{"formula": "Sc2MnTeO8", "sg": "Cmmm", "xc": "DFT-HSE06", "calculated widest gap near the Fermi level [eV]": 2.270, "calculated gap between filled and empty levels [eV]": 2.270, "largest spin moment on one atom [μB]": 2.773}